Calculated properties

La-doped wurtzite Al0.67Sc0.33N with La on 8.33% of cation sites, (0001) film, -2% biaxial strain, one Al28Sc16La4N48 SQS, lowest-barrier unconstrained switching path found, 48 f.u. / PBEsol (remark: not checked against measurements) / transition-state energy for polarization switching, relative to the initial polar state: 59.0 meV per formula unit
polar orthorhombic (Pca21) Hf0.5Zr0.5O2, (001) film at +2% biaxial strain, one quasi-random Hf16Zr16O64 cell, lowest unconstrained path found for polarization reversal in 32 formula units / r2SCAN (remark: not checked against measurements; the path passes a structure below both polar states; its saddle is one of uniform reversal) / transition-state energy for polarization switching, relative to the initial polar state: 12.5 meV per formula unit
vacancy-compensated B-doped Pca2₁ HfO2, B on 6.25% of cation sites and vacancies on 1.56% of O sites, unstressed, one Hf30B2O63 SQS, +P to −P along the lowest unconstrained path located, 32 f.u. switched / r2SCAN+rVV10 (remark: not checked against measurements) / transition-state energy for polarization switching, relative to the initial polar state: 65.3 meV per formula unit
wurtzite AlN with Be on 12.5% of the cation sites and Si on 12.5% of the cation sites, stress-free, one quasi-random Al36Be6Si6N48 cell, uniform polarization reversal through the layered hexagonal structure / r2SCAN+rVV10 (remark: not checked against measurements) / transition-state energy for polarization switching, relative to the initial polar state: 270.3 meV per formula unit / end-point energy difference of the switching path (final minus initial) at fixed dopant arrangement: -0.1 meV per formula unit / Ps along c (ΔP/2): 140.0 μC/cm2
yttrium-substituted ZrO2 in the ferroelectric o-phase (Pca21) with a cation doping level of 6.25%, a compensating vacancy concentration of 1.56% of O sites and sequential dopant filling of adjacent (001) cation layers, unclamped Zr30Y2O63 supercell, homogeneous polarization inversion that interconverts the polar and nonpolar layers / HSE06 on r2SCAN+rVV10 geometries (remark: not checked against measurements) / transition-state energy for polarization switching, relative to the initial polar state: 29.4 meV per formula unit
B4 ZnO with 4.17 uncompensated O vacancies per 100 O sites, Zn48O46 cell relaxed to zero stress, spatially uniform P reversal passing through the layered hexagonal configuration / r2SCAN+rVV10 (remark: not checked against measurements) / transition-state energy for polarization switching, relative to the initial polar state: 120.7 meV per formula unit / end-point energy difference of the switching path (final minus initial) at fixed dopant arrangement: -0.1 meV per formula unit / Ps along c (ΔP/2): 86.1 μC/cm2
Gd-doped wurtzite AlN with Gd on 8.33% of cation sites, film orientation (0001), biaxial strain 0%, one Al44Gd4N48 SQS, switching path: uniform, via layered hexagonal / HSE06 on r2SCAN+rVV10 geometries (remark: not checked against measurements) / transition-state energy for polarization switching, relative to the initial polar state: 420.5 meV per formula unit
Gd,Ta-codoped polar orthorhombic HfO2 (Pca2₁) with 12.5% Gd and 12.5% Ta on the cation sites, unstressed, one Hf24Gd4Ta4O64 SQS, +P to −P along the lowest unconstrained path located, 32 f.u. switched / PBEsol (remark: not checked against measurements) / transition-state energy for polarization switching, relative to the initial polar state: 31.1 meV per formula unit
vacancy-compensated Pb-doped Pca2₁ HfO2, Pb on 9.38% of cation sites and vacancies on 4.69% of O sites, unstressed, one Hf29Pb3O61 SQS, +P to −P along the lowest unconstrained path located, 32 f.u. switched / HSE06 on r2SCAN+rVV10 geometries (remark: not checked against measurements) / transition-state energy for polarization switching, relative to the initial polar state: 62.2 meV per formula unit
polar orthorhombic (space group No. 29) Hf0.5Zr0.5O2 co-substituted with Al (3.12% of cation sites) and Y (3.12% of cation sites) plus compensating O-site vacancies (1.56% of O sites), 0 GPa, one Hf15Zr15AlYO63 quasirandom supercell, spatially uniform +P to −P switching, tetragonal pathway / r2SCAN+rVV10 (remark: not checked against measurements) / transition-state energy for polarization switching, relative to the initial polar state: 41.2 meV per formula unit / end-point energy difference of the switching path (final minus initial) at fixed dopant arrangement: 12.0 meV per formula unit / Ps along c (ΔP/2): 47.3 μC/cm2
Ce-doped polar orthorhombic ZrO2 (Pca2₁) with Ce on 6.25% of cation sites, (001) film, 0% biaxial strain, one Zr30Ce2O64 SQS, lowest-barrier unconstrained switching path found, 32 f.u. / PBEsol (remark: not checked against measurements) / transition-state energy for polarization switching, relative to the initial polar state: 31.1 meV per formula unit
wurtzite-structure AlN containing 8.33 at.% magnesium and 8.33 at.% titanium relative to total cations, (0001) film, -3% biaxial strain, one Al40Mg4Ti4N48 SQS, lowest-barrier unconstrained switching path found, 48 f.u. / r2SCAN+rVV10 (remark: not checked against measurements) / transition-state energy for polarization switching, relative to the initial polar state: 90.8 meV per formula unit
Dy-doped wurtzite AlN with Dy on 8.33% of cation sites, no applied stress, one quasirandom Al44Dy4N48 supercell, single-domain homogeneous reversal by way of the h-BN-type structure / LDA (remark: not checked against measurements) / transition-state energy for polarization switching, relative to the initial polar state: 183.7 meV per formula unit / end-point energy difference of the switching path (final minus initial) at fixed dopant arrangement: 0.5 meV per formula unit / Ps along c (ΔP/2): 128.2 μC/cm2
Y-doped wurtzite Al0.67Sc0.33N with Y on 4.17% of cation sites, no applied stress, one quasirandom Al30Sc16Y2N48 supercell, single-domain homogeneous reversal by way of the h-BN-type structure / HSE06 on r2SCAN+rVV10 geometries (remark: not checked against measurements) / transition-state energy for polarization switching, relative to the initial polar state: 86.5 meV per formula unit
polar orthorhombic (space group No. 29) ZrO2 co-substituted with Gd (6.25% of cation sites) and Ge (3.12% of cation sites) plus compensating O-site vacancies (1.56% of O sites), 0 GPa, one Zr29Gd2GeO63 quasirandom supercell, spatially uniform +P to −P switching, tetragonal pathway / r2SCAN (remark: not checked against measurements; probably an upper bound) / transition-state energy for polarization switching, relative to the initial polar state: 29.5 meV per formula unit
vacancy-compensated Y-doped Pca2₁ Hf0.5Zr0.5O2, Y on 6.25% of cation sites and vacancies on 1.56% of O sites, ε = +1% (biaxial), (111) film, Hf15Zr15Y2O63 SQS supercell, uniform P reversal along the tetragonal-mediated path / r2SCAN (remark: not checked against measurements) / transition-state energy for polarization switching, relative to the initial polar state: 43.4 meV per formula unit / end-point energy difference of the switching path (final minus initial) at fixed dopant arrangement: 13.6 meV per formula unit / Ps along c (ΔP/2): 44.7 μC/cm2
Sc-doped wurtzite GaN with Sc on 41.7% of cation sites, (0001) film, +3% biaxial strain, one Ga28Sc20N48 SQS, lowest-barrier unconstrained switching path found, 48 f.u. / r2SCAN (remark: not checked against measurements) / transition-state energy for polarization switching, relative to the initial polar state: 51.3 meV per formula unit
Sc-doped wurtzite AlN with Sc on 45.8% of cation sites, no applied stress, one quasirandom Al26Sc22N48 supercell, single-domain homogeneous reversal by way of the h-BN-type structure / r2SCAN+rVV10 (remark: not checked against measurements) / transition-state energy for polarization switching, relative to the initial polar state: 28.0 meV per formula unit / end-point energy difference of the switching path (final minus initial) at fixed dopant arrangement: -2.4 meV per formula unit
polar orthorhombic (Pca21) HfO2 with Y on 12.5% of the cation sites and F on 6.25% of the anion sites, stress-free, one quasi-random Hf28Y4O60F4 cell, uniform polarization reversal with oxygen crossing the cation planes, through Pbcm / HSE06 on r2SCAN+rVV10 geometries (remark: not checked against measurements) / transition-state energy for polarization switching, relative to the initial polar state: 179.5 meV per formula unit
12.5% Ce-substituted polar orthorhombic ZrO2 (Pca21) with layer-by-layer dopant filling of adjacent cation planes normal to a, unclamped Zr28Ce4O64 supercell, homogeneous polarization inversion that interconverts the polar and nonpolar layers / r2SCAN+rVV10 (remark: not checked against measurements) / transition-state energy for polarization switching, relative to the initial polar state: 25.9 meV per formula unit / end-point energy difference of the switching path (final minus initial) at fixed dopant arrangement: -0.1 meV per formula unit / Ps along c (ΔP/2): 50.1 μC/cm2
polar orthorhombic (Pca21) Hf0.5Zr0.5O2 with Mg on 3.12% of the cation sites and compensating vacancies on 1.56% of the O sites, (111) film at -3% biaxial strain, one quasi-random Zr16Hf15MgO63 cell, lowest unconstrained path found for polarization reversal in 32 formula units / r2SCAN+rVV10 (remark: not checked against measurements; the path passes a structure below both polar states) / transition-state energy for polarization switching, relative to the initial polar state: 20.5 meV per formula unit
6.25% Ge-substituted polar orthorhombic ZrO2 (Pca21) with layer-by-layer dopant filling of adjacent cation planes normal to b, polarization flipped uniformly in a stress-free Zr30Ge2O64 cell, Pbcm route with oxygen moving to the other side of the cation planes / LDA (remark: not checked against measurements) / transition-state energy for polarization switching, relative to the initial polar state: 173.1 meV per formula unit / end-point energy difference of the switching path (final minus initial) at fixed dopant arrangement: 14.3 meV per formula unit / Ps along c (ΔP/2): 74.9 μC/cm2
wurtzite GaN with Sc on 20.8% of the cation sites, stress-free, one quasi-random Ga38Sc10N48 cell, uniform polarization reversal through the layered hexagonal structure / r2SCAN+rVV10 (remark: not checked against measurements) / transition-state energy for polarization switching, relative to the initial polar state: 303.8 meV per formula unit / end-point energy difference of the switching path (final minus initial) at fixed dopant arrangement: 0.8 meV per formula unit
polar orthorhombic (Pca21) ZrO2 with Gd on 3.12% of the cation sites and Nb on 3.12% of the cation sites, stress-free, one quasi-random Zr30GdNbO64 cell, lowest unconstrained path found for polarization reversal in 32 formula units / LDA (remark: not checked against measurements) / transition-state energy for polarization switching, relative to the initial polar state: 27.1 meV per formula unit
wurtzite-structure GaN containing 12.5 at.% magnesium and 12.5 at.% silicon relative to total cations, no applied stress, one quasirandom Ga36Mg6Si6N48 supercell, single-domain homogeneous reversal by way of the h-BN-type structure / r2SCAN+rVV10 (remark: not checked against measurements) / transition-state energy for polarization switching, relative to the initial polar state: 424.4 meV per formula unit / end-point energy difference of the switching path (final minus initial) at fixed dopant arrangement: 1.7 meV per formula unit / Ps along c (ΔP/2): 134.7 μC/cm2
wurtzite ZnO with Mg on 16.7% of the cation sites, stress-free, one quasi-random Zn40Mg8O48 cell, lowest unconstrained path found for polarization reversal in 48 formula units / HSE06 on r2SCAN+rVV10 geometries (remark: not checked against measurements) / transition-state energy for polarization switching, relative to the initial polar state: 51.7 meV per formula unit
Y,Ta-codoped polar orthorhombic ZrO2 (Pca2₁) with 6.25% Y and 6.25% Ta on the cation sites, (001) film, 0% biaxial strain, one Zr28Y2Ta2O64 SQS, lowest-barrier unconstrained switching path found, 32 f.u. / PBEsol (remark: not checked against measurements; its saddle is one of uniform reversal) / transition-state energy for polarization switching, relative to the initial polar state: 32.5 meV per formula unit
Gd,Nb-codoped polar orthorhombic Hf0.5Zr0.5O2 (Pca2₁) with 12.5% Gd and 12.5% Nb on the cation sites, all stresses relaxed to zero, one SQS model Hf12Zr12Gd4Nb4O64, homogeneous (not domain-wall) switching with polar and spacer layers swapped / PBEsol (remark: not checked against measurements) / transition-state energy for polarization switching, relative to the initial polar state: 29.5 meV per formula unit / end-point energy difference of the switching path (final minus initial) at fixed dopant arrangement: -9.0 meV per formula unit / Ps along c (ΔP/2): 52.7 μC/cm2
vacancy-compensated Ca-doped Pca2₁ ZrO2, Ca on 3.12% of cation sites and vacancies on 1.56% of O sites, unstressed, one Zr31CaO63 SQS, +P to −P along the lowest unconstrained path located, 32 f.u. switched / LDA (remark: not checked against measurements) / transition-state energy for polarization switching, relative to the initial polar state: 19.9 meV per formula unit
Lu-doped wurtzite AlN with Lu on 8.33% of cation sites, no applied stress, one quasirandom Al44Lu4N48 supercell, single-domain homogeneous reversal by way of the h-BN-type structure / PBEsol (remark: not checked against measurements) / transition-state energy for polarization switching, relative to the initial polar state: 170.0 meV per formula unit / end-point energy difference of the switching path (final minus initial) at fixed dopant arrangement: 0.2 meV per formula unit / Ps along c (ΔP/2): 127.1 μC/cm2
w-ZnO, stress-free, uniform polarization reversal through the layered hexagonal structure / HSE06 on r2SCAN+rVV10 geometries (remark: not checked against measurements) / transition-state energy for polarization switching, relative to the initial polar state: 131.2 meV per formula unit
wurtzite-structure AlN containing 33.3 at.% zinc and 16.7 at.% vanadium relative to total cations, no applied stress, one quasirandom Al24Zn16V8N48 supercell, single-domain homogeneous reversal by way of the h-BN-type structure / LDA (remark: not checked against measurements) / transition-state energy for polarization switching, relative to the initial polar state: 147.1 meV per formula unit / end-point energy difference of the switching path (final minus initial) at fixed dopant arrangement: 2.7 meV per formula unit